YbAl2Si2(11-20) surface in No. 164, thickness t = 16.5 Å | DFT-r2SCAN | mean distance to the closest neighbouring atom 2.570 Å | slab thickness d between the centres of the outermost atoms 14.77 Å | minimum nearest-neighbour distance 2.446 Å
SnO2(001) surface in No. 227, thickness t = 8.9 Å | DFT-r2SCAN | mean distance to the closest neighbouring atom 2.071 Å | slab thickness d between the centres of the outermost atoms 7.123 Å | minimum nearest-neighbour distance 2.012 Å
Ta5Pt(100) surface in No. 65, thickness t = 10.0 Å | DFT-r2SCAN | mean distance to the closest neighbouring atom 2.694 Å | slab thickness d between the centres of the outermost atoms 8.227 Å | minimum nearest-neighbour distance 2.562 Å
V5Ru2(100) surface in No. 12, thickness t = 4.6 Å | DFT-r2SCAN | mean distance to the closest neighbouring atom 2.465 Å | slab thickness d between the centres of the outermost atoms 3.709 Å | minimum nearest-neighbour distance 2.449 Å